LAK + defect scattering theory run on Si2 Ti1 (space group Cmcm, no. 63), complex formed by the N interstitial and a Ti vacancy (remark: not checked against measurements) finished: Δρ_0,avg/c in the dilute limit = 86.0 μΩ cm per at.%
PBEsol + defect scattering theory run on Al2 Lu1 (space group Fd-3m, no. 227), complex formed by the O interstitial and a Lu vacancy (remark: not checked against measurements) finished: specific residual resistivity (dilute limit) = 41.6 μΩ cm per at.%
PBEsol + defect scattering theory run on Os1 Si1 (space group Pm-3m, no. 221), rearranged defect that started as N on the Os site (remark: not checked against measurements; a host atom left its site as it relaxed; spin-orbit coupling would change it; another form has nearly the same energy) finished: specific residual resistivity (dilute limit) = 26.3 μΩ cm per at.%
RPBE + defect scattering theory run on Al3 Lu1 (space group Pm-3m, no. 221), complex formed by the C interstitial and a Lu vacancy (remark: not checked against measurements) finished: specific residual resistivity (dilute limit) = 20.1 μΩ cm per at.%
RPBE + defect scattering theory run on CuAl (space group C2/m), interstitial F next to a vacancy of Cu, vacancy on the 4i Cu site whose nearest neighbor is Al at 2.49 Å, cell with β = 125° (remark: not checked against measurements) finished: Δρ_0,avg/c in the dilute limit = 11.0 μΩ cm per at.%
RPBE + defect scattering theory run on AuAl2 (space group Fm-3m), interstitial O next to a vacancy of Al (remark: not checked against measurements; a host atom left its site as it relaxed; spin-orbit coupling would change it; only metastable, as the same atoms are lower as a pair) finished: specific residual resistivity (dilute limit) = 17.3 μΩ cm per at.%
PBEsol + defect scattering theory run on Al3 Zr1 (space group I4/mmm, no. 139), complex formed by the H interstitial and a Zr vacancy, D023 structure (remark: not checked against measurements) finished: Δρ_0,avg/c in the dilute limit = 39.5 μΩ cm per at.%
r²SCAN + defect scattering theory run on Al1 Li1 (space group Fd-3m, no. 227), complex formed by the C interstitial and a Li vacancy, in a hole beside the vacant site (remark: not checked against measurements; may depend on the cell's size) finished: specific residual resistivity (dilute limit) = 190 μΩ cm per at.%
RPBE + defect scattering theory run on Al1 Nb3 (space group Pm-3n, no. 223), one extra Nb atom, having taken the site of one Al, which it pushed off (remark: not checked against measurements; the lattice has imaginary phonons in one or more functionals; may not be converged with the cell's size; less reliable, as a host atom has left its site; may depend on the cell's size) finished: specific residual resistivity (dilute limit) = 70.6 μΩ cm per at.%
RPBE + defect scattering theory run on Al2 Pt1 (space group Fm-3m, no. 225), complex formed by the N interstitial and an Al vacancy (remark: not checked against measurements; only metastable, as the same atoms are lower as a pair) finished: specific residual resistivity (dilute limit) = 17.3 μΩ cm per at.%
LAK + defect scattering theory run on Al4 Ca1 (space group I4/mmm, no. 139), complex formed by the O interstitial and an Al vacancy, vacancy on the 4e Al site, in a hole beside the vacant site (remark: not checked against measurements; less reliable, as a host atom has left its site) finished: Δρ_0,avg/c in the dilute limit = 43.1 μΩ cm per at.%
PBEsol + defect scattering theory run on Al2Sc (space group Fd-3m), interstitial N next to a vacancy of Sc, in a hole beside the vacant site (remark: not checked against measurements) finished: specific residual resistivity (dilute limit) = 46.4 μΩ cm per at.%